First-principles data

Zr2Y2N3 in C2/m was studied in r²SCAN, where its mean specific surface energy of the Wulff polyhedron equals 1.33 J/m2, its fraction of the Wulff shape covered by the predominant {hkl} family equals 63.1 %, its flatness of the Wulff construction equals 1.01, its degree of elongation of the equilibrium particle shape equals 1.06, its Wadell sphericity of the Wulff polyhedron equals 0.82 and its energy of formation of a 5 nm nanocrystal equals -1.440 eV/atom. Within HSE06, Bi2Sr5O2 in P4/mmm is found to have a magnetic moment per atom of 0.00 μB per atom. Bi3La4Te in I4/mmm was studied in r²SCAN, where its theoretical density equals 7.50 g/cm^3, its decomposition energy ΔEd (compound minus competing phases) equals -1 meV per atom, its cohesive energy (E_coh) equals 4.57 eV/atom and its total DOS at the Fermi energy equals 0.31 per eV per atom. Within r²SCAN, HfTaC in Pnma is found to have a modulus of rigidity of 133 GPa and a Young's modulus of 330 GPa.